First-principles data

rock salt Zn0.67Mg0.33O with S on 2.08% of the anion sites, stress-free, one quasi-random Zn32Mg16O47S cell by r²SCAN+rVV10 -> effective coordination number of sulfur 6.0, mean interatomic distance from S to its bonded neighbors 2.287 Å